Simulation summary

Q: What does DFT (PBEsol) give for trigonal B₂AlAsSb₂ (space group P3m1)?
A: The E_form is 0.16 eV per atom.

Q: What does DFT (PBE) give for the (100) surface of Y2ScInN4 (space group I-4m2) (9.6 Å film)?
A: The computed minimum direct band gap is 1.101 eV.

Q: What does DFT (PBE) give for tetragonal Zn₅S₄Te (space group I-4m2)?
A: The lattice parameter along the a axis is 3.965 Å, the lattice parameter c is 27.78 Å, the density ρ is 4.433 g/cm³, the average nearest-neighbour interatomic distance is 2.400 Å and the shortest interatomic contact is 2.376 Å.

Task: estimate the PET-OMAD-S+D3(BJ) (machine-learned potential) result for an ultrathin sheet of tetragonal gold monobromide (space group P4₂/ncm) (1 layer).
Answer: cleaving energy 0.47 J m⁻²

Q: What does DFT (PBEsol) give for matlockite (PbFCl)?
A: The lattice parameter along the a axis is 4.061 Å, the lattice parameter c is 7.186 Å, the density ρ is 7.331 g/cm³, the average nearest-neighbour interatomic distance is 2.698 Å and the shortest interatomic contact is 2.519 Å.
In the lab, it shows a = 4.106, c = 7.23 Å (matlockite) and a density of 7.12 g/cm³ (matlockite, measured specific gravity).

Q: What does rSCAN give for Mn substituting for Ni in CoNi3Si8 (space group Pm-3m) (1 in 6)?
A: The average DOS within approximately ±0.4 eV of the Fermi level is 0.227 states/eV per atom.

Task: estimate the DFT (PBEsol) result for hexagonal SiGeO₄ (space group P6₃) (remark: doubtful: the cell and its end members may not have kept one structure).
Answer: SiO₂–GeO₂ mixing energy (P6322 endmembers as reference) 13.28 meV atom⁻¹

Q: What does r2SCAN meta-GGA give for the (1 1 1) facet of purple plague (AuAl₂) (3.5 Å film)?
A: The average nearest-neighbour interatomic distance is 2.510 Å, the height difference between the highest and lowest nuclei in the film is 1.056 Å and the shortest interatomic contact is 2.510 Å.

Task: estimate the DFT (PBE) result for the (11-20) surface of BaCuP (space group P63/mmc) (8.2 Å film).
Answer: VBM depth below vacuum 2.44 eV

Task: estimate the DFT (PBE) result for Rb2CdHgF6 (space group Fm-3m).
Answer: elastic-constant Debye temperature TD 226.8 K

Q: What does vdW-DF-cx give for tetragonal Cd₂TeSe (space group P-4m2)?
A: The cell volume per atom is 31.1 Å^3/atom.

Task: estimate the DFT (PBE) result for CsBa3 (space group Fm-3m).
Answer: average DOS within approximately ±0.4 eV of the Fermi level 1.214 states/eV per atom, Hill-averaged shear modulus GH 12.21 GPa, modulus of elasticity (Hill average) 29.44 GPa, enthalpy of mixing ΔH_mix with respect to pure Im-3m barium and Im-3m cesium 151.4 meV atom⁻¹ and Hill-averaged Poisson ratio 0.205

Q: What does DFT (PBE) give for a neutral chlorine vacancy in rock salt potassium chloride (32-atom cell)?
A: The total magnetization of the cell is 1 μ_B and the maximum site-projected spin moment is 0.010 μ_B.

Q: What does r2SCAN meta-GGA give for a neutral P-on-Ta antisite in TaNb3P4 (space group C2) (32-atom cell)?
A: The average outward displacement of the defect's nearest neighbors is 0.016 Å and the largest host-atom relaxation distance is 0.049 Å.

Q: What does vdW-DF-cx give for a neutral hydrogen interstitial defect in orthorhombic WMoN₂ (space group Pmm2) (32-atom cell)?
A: The average DOS within approximately ±0.4 eV of the Fermi level is 0.484 states/eV per atom.

Q: What does TPSS give for a thin (110)-oriented layer of cesium hexabromoplatinate (about 8 Å thick (on the ordered crystal's own axes))?
A: The VBM depth below vacuum is 6.46 eV.